Calculated properties

BaSr3Mg2P4 (space group Cm); DFT-LDA; hole mass (harmonic mean over directions): 0.475 m_e
SnGeSe₄ (space group P-42c, No. 112); DFT (r2SCAN); hole mass (harmonic mean over directions): 0.431 m_e
Mg₄ZnO₅ (space group R3m, No. 160); r2SCAN+D4; hole mass (harmonic mean over directions): 1.102 m_e
BaSr₂S₃ (space group Immm, No. 71); DFT (PBEsol); hole mass (harmonic mean over directions): 0.735 m_e; shear modulus (Hill average): 17.38 GPa; Young's modulus (Hill average): 45.74 GPa; Poisson's ratio (Hill average): 0.316; longitudinal speed of sound in a polycrystal: 4.124 km/s
MgGeSb₂O₈ (space group C2/m, No. 12); DFT (r2SCAN) (remark: doubtful); hole mass (harmonic mean over directions): 1.444 m_e
CsHTe (space group P21/m); DFT (PBEsol); hole mass (harmonic mean over directions): 0.671 m_e
NaCuHgSnSSe3 (space group P1); HISS+SOC; hole mass (harmonic mean over directions): 0.382 m_e; energy of mixing from Na2HgSnSSe3 and Cu2HgSnSSe3 in the Cm structure: 17.72 meV/atom
MgZn₂SSe₂ (space group I-4m2, No. 119); PBEsol+D3; hole mass (harmonic mean over directions): 0.358 m_e
CsZnTlCl₄ (space group I4mm, No. 107); rMS-RPBEl (remark: doubtful); hole mass (harmonic mean over directions): 3.074 m_e
Mg3Cd2ZnSe6 (space group P3m1); optB86b-vdW; hole mass (harmonic mean over directions): 0.383 m_e
Sr₂AlVO₆ (space group Fm-3m, No. 225); DFT (r2SCAN) (remark: doubtful); hole mass (harmonic mean over directions): 1.101 m_e
MgHfF₆ (space group Fm-3m, No. 225); SCAN+rVV10 (remark: doubtful); hole mass (harmonic mean over directions): 3.270 m_e
Cs₂RbKCl₃F (space group Pm, No. 6); DFT (PBEsol) (remark: doubtful); hole mass (harmonic mean over directions): 2.598 m_e
Ca₄N₂ClI (space group R-3m, No. 166); DFT (r2SCAN); hole mass (harmonic mean over directions): 0.825 m_e
InGa3SbAs3 (space group Pm); DFT (r2SCAN) (remark: doubtful: the gap is so narrow that the bands may be inverted); hole mass (harmonic mean over directions): 0.069 m_e
Ba₂As₂O₇ (space group Imma, No. 74); r2SCAN+D3(BJ); hole mass (harmonic mean over directions): 1.477 m_e
CdB₂O₄ (space group Cccm, No. 66); DFT (r2SCAN) (remark: doubtful); hole mass (harmonic mean over directions): 1.729 m_e
KLu2TaO6 (space group C2/m); DFT (PBEsol) (remark: doubtful); hole mass (harmonic mean over directions): 1.952 m_e
ScSb₃Se₄Te₂ (space group Pm, No. 6); r2SCAN+rVV10; hole mass (harmonic mean over directions): 0.260 m_e
Ba4SnGeSeS7 (space group P1); HISS (remark: doubtful); hole mass (harmonic mean over directions): 0.613 m_e
BaBiAsO6 (space group P312); r2SCAN+D3(BJ)-ATM (remark: doubtful); hole mass (harmonic mean over directions): 5.625 m_e
KAuCl₂ (space group R-3m, No. 166); PBEsol+D3(BJ) (remark: doubtful: it relaxed to a cell whose proportions differ from the given one's by over 8%); hole mass (harmonic mean over directions): 1.826 m_e; elastic constant C11: 9.21 GPa; elastic constant C12: 13.78 GPa; elastic constant C13: 19.45 GPa; elastic constant C33: 40.59 GPa
SrV2PdSe8 (space group P-3); DFT (r2SCAN); hole mass (harmonic mean over directions): 0.853 m_e
KInS₂ (space group P3m1, No. 156); DFT (PBEsol); hole mass (harmonic mean over directions): 0.871 m_e